DFT results

1. amorphous Al2O3 with 7.2 OH per nm², C atom (bonded to 3 H and Si; one of 3 alike) of intact adsorbed SiMe3F, coverage 0.90 per nm²: PBEsol ΔSCF on r²SCAN+rVV10 geometries (remark: its lab check passed, but had no case like this; one small patch, and a learned potential made the glass; the surface is metastable, as it has a lower form) C 1s XPS peak position on a binding-energy scale zeroed at the adsorbate-free surface's vacuum level and calibrated with one measured line 289.92 eV
2. a Si dangling bond (backed by two N and one O) near the interface of Si2N2O on Si(001), 3.4 Å into the amorphous Si2N2O from interface 2, total charge 0, reaction: Si-H + HF → Si-F + H2: r2SCAN (remark: one path at one site in one model; not checked against measurements) transition-state energy ETS referenced to the isolated neutral passivated dangling bond and HF(g) 1.48 eV, energy of the final configuration relative to an isolated uncharged passivated centre and one HF molecule in vacuum -0.73 eV, reaction energy at infinite separation of reactants and products -0.99 eV
3. SiH* + * → H* + Si* on Ru(10-11), with * a surface site: harmonic transition-state theory on rev-vdW-DF2 (remark: this method missed its lab check on barriers; the saddle is mainly another motion than the bond's breaking) log10 of the forward rate constant in s⁻¹ at 200 °C 8.1, log10 of the forward rate constant in s⁻¹ at 300 °C 9.0, log10 of the forward rate constant in s⁻¹ at 400 °C 9.6, log10(k_rev/s⁻¹) at 300 °C, per site at unit coverages 5.8
4. Σ21 (4-21)[11-2] symmetric tilt grain boundary in bcc Ta: PBEsol + Landauer transport (remark: the same calculation in r2SCAN missed its lab check) area-specific resistance 0.660 fΩ m², mean electron reflection probability 54.1 %, Landauer conductance per unit area 0.8185 ×10¹⁵ S/m²
5. zinc-blende Si0.5Ge0.5, complex formed by a germanium-site vacancy and a fluorine interstitial defect (V_Ge–F_i), ordered alloy, total magnetic moment 0 μB for q = +1 and 1 μB for q = 0: DD-r²SCAN (remark: the same atoms are lower as another defect; one charge is never the lowest (negative U); such values missed their lab check) structural relaxation energy of the q = +1 state from the atomic positions of the q = 0 state 0.14 eV, Huang–Rhys S of the final charge state +1 after a vertical transition at the geometry of charge state 0 10, effective phonon energy at charge +1, +1/0 configuration coordinate 14 meV, structural relaxation energy of the q = 0 state from the atomic positions of the q = +1 state 0.15 eV, Huang–Rhys S of the final charge state 0 after a vertical transition at the geometry of charge state +1 10, effective phonon energy at charge 0, +1/0 configuration coordinate 15 meV
6. bare Cu(111), reaction MoCl5 → MoCl4* + Cl* at a full inhibitor layer of acetic acid (bound by AcOH → C2H3O2* + ½ H2; 6.7 per nm²), less one molecule per cell,, 1.48 nm² cell, gas at 10 Pa: transition-state theory on rev-vdW-DF2//r²SCAN+rVV10 (remark: not checked against measurements; from a constrained structure, not a true saddle; the adsorbed precursor is ionized, so this holds only at about one per cell; the inhibitors move aside, over an unknown barrier; the top may be a constrained point on the way into the layer; with estimated vibrations) Arrhenius activation energy at 400 °C, relative to the adsorbed state 0.32 eV, log10 of the surface reaction rate constant relative to the adsorbed state, k in s⁻¹, T = 400 °C 10.7, log10 of forward reaction events per site per second at 400 °C, disregarding the reverse reaction 4.1
7. Si–C bond cleavage in the SiC or SiCO cluster model Si(OH)3-CH2SiH3 by HF in aqueous solution, 1 further explicit water, etchant at 1 mol/L, dissociative path: ωB97M-V/SMD//B3LYP-D4 (remark: this method missed its lab check) overall free-energy barrier ΔG‡ (25 °C, largest climb from the reactants or any earlier minimum) 164.6 kJ/mol, base-10 logarithm of the per-bond Eyring rate in s⁻¹ at 25 °C and an etchant concentration of 1 mol L⁻¹ -16.0, base-10 logarithm of the second-order rate constant per bond in L/(mol·s) from the Eyring equation at 25 °C and infinite dilution -16.0
8. amorphous indium zinc oxide with an atomic In:Zn ratio of 1:1, O atom (bonded to 3 In and 1 Zn; 2.79 Å from the defect) at an O vacancy (charge 0; the missing O was bonded to 3 In and 1 Zn; nearest metals In at 2.0 Å, In at 2.4 Å, Zn at 2.6 Å, In at 2.8 Å and Zn at 3.4 Å): HSE06 on r²SCAN geometries (remark: such values missed their lab check; a learned potential made the glass) electric quadrupole coupling constant C_Q of the O-17 nucleus -3.02 MHz